Calculated properties

bare WC(0001), ending in W, ordered monolayer of the thiol C10H5F17S (R-SH → RS* + ½ H2, R = 1H,1H,2H,2H-perfluorodecyl), 2.73 molecules per nm², 1 per cell | optB88-vdW on rev-vdW-DF2 geometries (remark: not checked against measurements) | reaction energy per molecule relative to the uncoated surface and gas-phase molecules (negative = favorable): -3.63 eV
bare Ag(111), ordered monolayer of the alcohol C4H10O (R-OH → RO* + ½ H2, R = butyl), 4.63 molecules per nm², 1 per cell | rev-vdW-DF2 (remark: not checked against measurements) | reaction energy per molecule relative to the uncoated surface and gas-phase molecules (negative = favorable): -0.03 eV | monolayer formation energy per unit area from the uncoated surface and the gas (negative if favourable): -0.1 eV/nm² | work function of the bare surface: 4.77 eV
bare monoclinic ZrO2(001), ordered monolayer of the alcohol C18H38O (R-OH → RO* + H*, R = octadecyl, H* on a surface anion), 3.73 molecules per nm², 1 per cell | r²SCAN+rVV10 on rev-vdW-DF2 geometries (remark: not checked against measurements; the surface may rebuild to a lower form) | reaction energy per molecule relative to the uncoated surface and gas-phase molecules (negative = favorable): -3.62 eV
rutile TiO2, clean (110) surface, ordered monolayer of the thiol C7H8S (R-SH → RS* + H*, R = benzyl, H* on a surface anion), coverage 5.23 molecules nm⁻², 2 per surface cell | optB88-vdW on rev-vdW-DF2 geometries (remark: not checked against measurements; sensitive to the slab's thickness; not every molecule is bonded to the surface; protons moved, so the layer isn't quite the equation's product) | reaction energy per molecule relative to the uncoated surface and gas-phase molecules (negative = favorable): -1.18 eV
clean Rh(111) single-crystal surface, ordered monolayer of the phosphonic acid C12H24F3O3P (R-PO(OH)2 → RPO3H* + ½ H2, R = 12,12,12-trifluorododecyl), coverage 4.6 molecules nm⁻², 2 per surface cell | rev-vdW-DF2 (remark: not checked against measurements) | reaction energy per molecule relative to the uncoated surface and gas-phase molecules (negative = favorable): -2.38 eV | monolayer formation energy per unit area from the uncoated surface and the gas (negative if favourable): -11.0 eV/nm² | work function of the bare surface: 5.46 eV
hydroxylated rutile SnO2(110), with 4.7 terminal OH and 4.7 bridging OH per nm², ordered monolayer of the silanetriol C4H12O3Si (O-H* + R-Si(OH)3 → O-Si(OH)2R* + H2O, R = butyl), coverage 3.11 molecules nm⁻², 2 per surface cell | rev-vdW-DF2 (remark: not checked against measurements; sensitive to the slab's thickness; the silanes aren't cross-linked; includes a rearrangement of the surface) | reaction energy per molecule relative to the uncoated surface and gas-phase molecules (negative = favorable): -0.73 eV | monolayer formation energy per unit area from the uncoated surface and the gas (negative if favourable): -2.3 eV/nm²
uncoated wurtzite-phase ZnO (10-10), ordered monolayer of the sulfonic acid C6H6O3S (R-SO3H → RSO3* + H*, R = phenyl, H* on a surface anion), coverage 2.39 molecules nm⁻², 2 per surface cell | rev-vdW-DF2 (remark: not checked against measurements) | reaction energy per molecule relative to the uncoated surface and gas-phase molecules (negative = favorable): -2.95 eV | monolayer formation energy per unit area from the uncoated surface and the gas (negative if favourable): -7.0 eV/nm²
clean Cu2O(111) surface, ordered monolayer of the carboxylic acid C12H25NO2 (R-COOH → RCOO* + H*, R = 11-aminoundecyl, H* on a surface anion), coverage 3.23 molecules nm⁻², 1 per surface cell | optB88-vdW on rev-vdW-DF2 geometries (remark: not checked against measurements; a non-stoichiometric surface may be more stable; protons moved, so the layer isn't quite the equation's product; includes a rearrangement of the surface) | reaction energy per molecule relative to the uncoated surface and gas-phase molecules (negative = favorable): -2.86 eV
clean Ni(111) single-crystal surface, ordered monolayer of the alkyne C14H26 (R-C≡CH → RCC* + ½ H2, R = dodecyl), coverage 3.85 molecules nm⁻², 1 per surface cell | rev-vdW-DF2 (remark: not checked against measurements) | reaction energy per molecule relative to the uncoated surface and gas-phase molecules (negative = favorable): -2.82 eV | monolayer formation energy per unit area from the uncoated surface and the gas (negative if favourable): -10.9 eV/nm² | work function of the bare surface: 5.37 eV
bare rutile GeO2(110), ordered monolayer of the carboxylic acid C11H5F17O2 (R-COOH → RCOO* + H*, R = 1H,1H,2H,2H-perfluorodecyl, H* on a surface anion), 3.74 molecules per nm², 2 per cell | optB88-vdW on rev-vdW-DF2 geometries (remark: not checked against measurements; sensitive to the slab's thickness) | reaction energy per molecule relative to the uncoated surface and gas-phase molecules (negative = favorable): -2.90 eV
bare tetragonal SrTiO3(001), TiO2-ended, ordered monolayer of the phosphonic acid C8H19O3P (R-PO(OH)2 → RPO3H* + H*, R = octyl, H* on a surface anion), 2.2 molecules per nm², 2 per cell | rev-vdW-DF2 (remark: not checked against measurements) | reaction energy per molecule relative to the uncoated surface and gas-phase molecules (negative = favorable): -3.54 eV | monolayer formation energy per unit area from the uncoated surface and the gas (negative if favourable): -7.8 eV/nm²
clean Pd(111) single-crystal surface, ordered monolayer of the amine C6H7N (R-NH2 → RNH2*, R = phenyl), coverage 5.09 molecules nm⁻², 2 per surface cell | rev-vdW-DF2 (remark: not checked against measurements; r2SCAN+rVV10's magnetism here may be an artefact; not every molecule is bonded to the surface; without spin, though the layer may be magnetic) | reaction energy per molecule relative to the uncoated surface and gas-phase molecules (negative = favorable): -0.98 eV | monolayer formation energy per unit area from the uncoated surface and the gas (negative if favourable): -5.0 eV/nm²